formula  case  theory  remark  mean separation of the defect's carbon atom from 2 neighbouring nitrogen atoms [angstrom]
beta-Si$_{3}$N$_{4}$  carbon–hafnium defect pair (CSi–HfSi), C1 geometry, q = -3  HSE06 at r2SCAN's lattice  the defect has a further local mode, which wasn't calculated  1.400